According to r2SCAN, monoclinic Au1 Fe1 Pd6 (space group C2/m) has a bulk modulus B of 180 GPa.
At the r2SCAN+U level, Sr7Cu4Tc6O21 (space group C2/m) shows a bulk modulus B of 147 GPa.
At the r2SCAN level, rhombohedral Ba1 Cd1 F1 P1 (space group R3̄m) shows a bulk modulus B of 58 GPa.
According to r2SCAN, Ca3Fe2C2H (space group I-4m2) has a bulk modulus B of 55 GPa.
At the r2SCAN+rVV10 level, tetragonal Bi3 In4 Sb1 (space group I4̄2m) shows a bulk modulus B of 40 GPa.
At the r2SCAN level, hexagonal As3 B1 Hf5 (space group P6₃/mcm) shows a bulk modulus B of 154 GPa.
According to r2SCAN+rVV10, monoclinic Au3 Cu1 Te4 (space group C2/m) has a bulk modulus B of 88 GPa.
According to r2SCAN, orthorhombic CsSrI₃ (cesium strontium iodide) (space group Pnma) has a bulk modulus B of 16 GPa.
According to r2SCAN, V3Pd5Cu (space group Imm2) has a bulk modulus B of 171 GPa.
When V2O5 (Pmmn) is measured, the bulk modulus is 50 GPa. At the r2SCAN+U+rVV10 level, monoclinic V₂O₅ (vanadium pentoxide) (space group C2/m) shows a bulk modulus B of 58 GPa.
According to r2SCAN+rVV10, monoclinic C11 F6 K1 N1 Si1 (space group Pm) has a bulk modulus B of 105 GPa.
According to r2SCAN+rVV10, hexagonal As1 K2 Na1 (space group P6₃/mmc) has a bulk modulus B of 19 GPa.
According to PBEsol, hexagonal Fe3 Si1 Zr2 (space group P6₃/mmc) has a bulk modulus B of 183 GPa.
According to r2SCAN, triclinic Mo18 Re6 Se32 Ti3 (space group P1) has a bulk modulus B of 49 GPa.
At the r2SCAN+U level, cubic Cs3 Fe12 Na1 O20 (space group Fm3̄) shows a bulk modulus B of 69 GPa.
At the PBEsol level, orthorhombic Fe1 Ge3 Pd2 (space group Pnma) shows a bulk modulus B of 159 GPa.
According to r2SCAN+rVV10, cubic Ag1 Ba2 Sb1 (space group Fm3̄m) has a bulk modulus B of 33 GPa.
According to r2SCAN, Sn7GeO16 (space group Immm) has a bulk modulus B of 210 GPa.
At the r2SCAN+U level, orthorhombic Cd1 Mn2 O6 U1 (space group Ibca) shows a bulk modulus B of 117 GPa.
According to r2SCAN+U+rVV10, orthorhombic Cs3 Fe1 I5 (space group Cmmm) has a bulk modulus B of 11 GPa.
According to r2SCAN, cubic Co3 In7 (space group Im3̄m) has a bulk modulus B of 75 GPa.
According to r2SCAN+rVV10, monoclinic Cu1 O7 P2 Pd1 (space group Cc) has a bulk modulus B of 90 GPa.
At the r2SCAN level, FePdSi (space group Pnma) shows a bulk modulus B of 173 GPa.
According to r2SCAN+rVV10, monoclinic SiS₂ (silicon disulfide) (space group P2₁/c) has a bulk modulus B of 19 GPa.
According to r2SCAN+U, tetragonal O4 Ru1 V1 (space group I4₁md) has a bulk modulus B of 264 GPa.
According to r2SCAN, Lu2Y2FeCo3C4 (space group P-4m2) has a bulk modulus B of 134 GPa.
At the r2SCAN level, W2MnB4 (space group Immm) shows a bulk modulus B of 280 GPa.
At the r2SCAN+rVV10 level, hexagonal As1 Cl1 Hg3 S4 (space group P6₃mc) shows a bulk modulus B of 36 GPa.
At the r2SCAN+U level, Na3MnO4 (space group Pmn21) shows a bulk modulus B of 51 GPa.
At the r2SCAN level, hexagonal Ba3 Ir2 O9 (space group P6₃/mmc) shows a bulk modulus B of 82 GPa.
According to r2SCAN, hexagonal H1 Mo3 N2 (space group P6₃/mmc) has a bulk modulus B of 345 GPa.
According to r2SCAN+rVV10, ScBePS (space group P3m1) has a bulk modulus B of 95 GPa.